Calculated properties

crystal	system	method	remark	result
gas-phase reaction GeH3(NHtBu) → GeH2 + tBuNH2	-	ωB97M-V//PBE0-D3(BJ)	not checked against measurements	reaction enthalpy ΔHr at T = 298 K 138.5 kJ mol⁻¹; Gibbs energy change on reaction at 298 K and 1 bar 92 kJ mol⁻¹; Gibbs energy change on reaction at 500 K and 1 bar 60 kJ mol⁻¹; Gibbs energy change on reaction at 700 K and 1 bar 28 kJ mol⁻¹
gas-phase reaction Cu(hfac)2 → Cu(hfac) + hfac	hfac: hexafluoroacetylacetonate	RPBE//PBE0-D3(BJ)	not checked against measurements	reaction enthalpy ΔrH at T = 298 K 260.7 kJ mol⁻¹
gas-phase reaction HfCl3(NHMe) → HfHCl3 + HN=CH2	-	r²SCAN-D4//PBE0-D3(BJ)	not checked against measurements	reaction enthalpy ΔHr at T = 298 K 247.0 kJ mol⁻¹
metathesis reaction WF6 + BH3 → WHF5 + BH2F in the gas phase	-	PBE0-D3(BJ)//ωB97X-D3(BJ)	not checked against measurements	enthalpy change of the reaction at 298 K 20.4 kJ mol⁻¹
gas-phase reaction Y(NHtBu)3 → Y(NH2)(NHtBu)2 + Me2C=CH2	-	ωB97M-V//PBE0-D3(BJ)	not checked against measurements	reaction enthalpy ΔHr at T = 298 K 63.8 kJ mol⁻¹; Gibbs energy change on reaction at 298 K and 1 bar 3 kJ mol⁻¹; Gibbs energy change on reaction at 500 K and 1 bar -41 kJ mol⁻¹; Gibbs energy change on reaction at 700 K and 1 bar -85 kJ mol⁻¹
gas-phase reaction AlH2(vinyl) → AlH3 + C2H2	-	r²SCAN-D4//PBE0-D3(BJ)	not checked against measurements	reaction enthalpy ΔHr at T = 298 K 197.1 kJ mol⁻¹
gas-phase reaction BHF2 → BF2 + H	-	PBE0-D3(BJ)	not checked against measurements	reaction enthalpy ΔrH at T = 298 K 435.2 kJ mol⁻¹; ΔS_rxn (298 K, 1 bar) 117 J/(mol K)
gas-phase silylation Al(CH3CH(CH3)O)(CH3)2 + SiH4 → Al(SiH3)(CH3)2 + CH3CH(CH3)OH	-	PBE0-D3(BJ)//ωB97X-D3(BJ)	not checked against measurements	enthalpy change of the reaction at 298 K 127.9 kJ mol⁻¹
gas-phase reaction OsCp2 + NH3 → OsCp(NH2) + CpH	-	CCSD(T)//PBE0-D3(BJ)	not checked against measurements	reaction enthalpy ΔHr at T = 298 K 294.8 kJ mol⁻¹
gas-phase reaction HfCp2Cl2 + cyclo[NHSiH2NHSiH2] → Hf(NHSiH2NHSiH2(cyclo[CHCHCHCHCH]))CpCl2	second reactant: a molecular model of a silazane ring of two Si; surface modeled: silicon nitride	r²SCAN-D4//ωB97X-D3(BJ)	not checked against measurements; the new group bends back onto the metal, which a surface may not allow; a structure keeps a stray imaginary mode	enthalpy change of the reaction at 298 K -12.2 kJ mol⁻¹
the gas-phase abstraction Ir(MeCp)(chd) + Cl → Ir(cyclo[C(CH2)CHCHCHCH])(chd) + HCl	chd: 1,3-cyclohexadiene	PBE0-D3(BJ)//ωB97X-D3(BJ)	the same calculation in ωB97M-V missed its lab check on transition metals' reaction enthalpies	enthalpy change of the reaction at 298 K -51.2 kJ mol⁻¹
gas-phase reaction ZnCl(O2CH) → ZnHCl + CO2	-	CCSD(T)//PBE0-D3(BJ)	not checked against measurements	reaction enthalpy ΔHr at T = 298 K 63.1 kJ mol⁻¹
the gas-phase reaction SiH3OCH(CH2N(CH3)2)(CH3) → SiHOCH(CH2N(CH3)2)(CH3) + H2	-	rev-vdW-DF2//PBE0-D3(BJ)	not checked against measurements	reaction enthalpy ΔrH at T = 298 K 105.7 kJ mol⁻¹
gas-phase reaction In(OiPr)3 + H2O → In(OH)(OiPr)2 + iPrOH	-	ωB97M(2)//PBE0-D3(BJ)	not checked against measurements	reaction enthalpy ΔHr at T = 298 K 8.1 kJ mol⁻¹
gas-phase reaction SiH3Cl → SiHCl + H2	-	ωB97M-V//PBE0-D3(BJ)	not checked against measurements	reaction enthalpy ΔrH at T = 298 K 191.5 kJ mol⁻¹
gas-phase reaction SiF3I → SiF3 + I	-	r²SCAN+rVV10//PBE0-D3(BJ)	-	reaction enthalpy ΔrH at T = 298 K 318.7 kJ mol⁻¹
gas-phase reaction GaH2(iPr) → GaH + C3H8	-	PBE0-D3(BJ)	not checked against measurements	reaction enthalpy ΔHr at T = 298 K 39.1 kJ mol⁻¹; ΔS_rxn at 298 K and 1 bar 124 J/(mol K)
the gas-phase ligand exchange BF3 + AlCl3 → BClF2 + AlCl2F	-	CCSD(T)//ωB97X-D3(BJ)	not checked against measurements	enthalpy change of the reaction at 298 K 40.5 kJ mol⁻¹
gas-phase reaction ZnMe(OEt) → ZnHMe + MeCHO	-	ωB97M(2)//PBE0-D3(BJ)	not checked against measurements	reaction enthalpy ΔHr at T = 298 K 104.2 kJ mol⁻¹
the gas-phase reaction WF6 + H2O → WF5(OH) + HF	-	ωB97M(2)//PBE0-D3(BJ)	not checked against measurements	reaction enthalpy ΔHr at T = 298 K 17.9 kJ mol⁻¹
gas-phase reaction OCHNCO → NCHO + CO	-	CCSD(T)//PBE0-D3(BJ)	not checked against measurements	reaction enthalpy ΔrH at T = 298 K 340.7 kJ mol⁻¹
the gas-phase reaction Sb(NEtMe)3 + H2O → Sb(NEtMe)2(OH) + HNEtMe	-	CCSD(T)//PBE0-D3(BJ)	not checked against measurements	reaction enthalpy ΔHr at T = 298 K -22.5 kJ mol⁻¹
metathesis reaction WF6 + SiH(CH3)3 → WHF5 + SiF(CH3)3 in the gas phase	-	PW6B95-D3(BJ)//ωB97X-D3(BJ)	not checked against measurements	enthalpy change of the reaction at 298 K 17.2 kJ mol⁻¹
oxidative addition reaction RhCl(PF3)2 + CH3OH → RhH(CH3O)Cl(PF3)2 in the gas phase	-	ωB97M-V//ωB97X-D3(BJ)	this method missed its lab check on transition metals' reaction enthalpies; a species has a lower, rearranged form	enthalpy change of the reaction at 298 K 21.2 kJ mol⁻¹; free enthalpy of reaction ΔrG at 100 °C and 1 bar 84.0 kJ mol⁻¹; free enthalpy of reaction ΔrG at 200 °C and 1 bar 101.0 kJ mol⁻¹; free enthalpy of reaction ΔrG at 300 °C and 1 bar 117.9 kJ mol⁻¹; free enthalpy of reaction ΔrG at 400 °C and 1 bar 134.5 kJ mol⁻¹
metathesis reaction RhCl(CO)2 + BH3 → RhH(CO)2 + BH2Cl in the gas phase	-	PBE0-D3(BJ)//ωB97X-D3(BJ)	not checked against measurements	enthalpy change of the reaction at 298 K -16.6 kJ mol⁻¹
gas-phase reaction Ru(EtCp)2 + C6H5OH → Ru(OC6H5)(EtCp) + EtCpH	second reactant: a molecular model of a phenolic hydroxyl; surface modeled: an oxidised carbon mask, or a resist; EtCpH: 1-ethylcyclopentadiene	ωB97M-V//ωB97X-D3(BJ)	not checked against measurements; the new group bends back onto the metal, which a surface may not allow	enthalpy change of the reaction at 298 K 226.8 kJ mol⁻¹; free enthalpy of reaction ΔrG at 100 °C and 1 bar 219.3 kJ mol⁻¹; free enthalpy of reaction ΔrG at 200 °C and 1 bar 217.6 kJ mol⁻¹; free enthalpy of reaction ΔrG at 300 °C and 1 bar 215.9 kJ mol⁻¹; free enthalpy of reaction ΔrG at 400 °C and 1 bar 214.3 kJ mol⁻¹
the gas-phase reaction PtF2 → PtF + F	-	ωB97M(2)//PBE0-D3(BJ)	not checked against measurements; spin-orbit coupling is treated only roughly	reaction enthalpy ΔrH at T = 298 K 423.5 kJ mol⁻¹
gas-phase reaction Si(NMe2)3(NEt2) → SiH(NMe2)3 + EtN=CHMe	-	r²SCAN-D4//PBE0-D3(BJ)	not checked against measurements	reaction enthalpy ΔHr at T = 298 K 139.7 kJ mol⁻¹
gas-phase reaction Co(acac)3 + H2 → CoH(acac)2 + Hacac	acac: acetylacetonato	r²SCAN-D4//PBE0-D3(BJ)	not checked against measurements	reaction enthalpy ΔHr at T = 298 K 116.4 kJ mol⁻¹
the gas-phase reaction BH3 → BH2 + H	-	r²SCAN-D4//PBE0-D3(BJ)	not checked against measurements	reaction enthalpy ΔrH at T = 298 K 421.3 kJ mol⁻¹
the gas-phase reaction Al(hfac)I2 → Al(hfac)I + I	hfac: hexafluoroacetylacetonate	rev-vdW-DF2//PBE0-D3(BJ)	not checked against measurements	reaction enthalpy ΔrH at T = 298 K 273.3 kJ mol⁻¹
gas-phase reaction WF6 + B(OH)(OSiH3)2 → W(OB(OSiH3)2)F5 + HF	second reactant: a molecular model of boron's hydroxyl; surface modeled: silica	PW6B95-D3(BJ)//ωB97X-D3(BJ)	not checked against measurements	enthalpy change of the reaction at 298 K 4.4 kJ mol⁻¹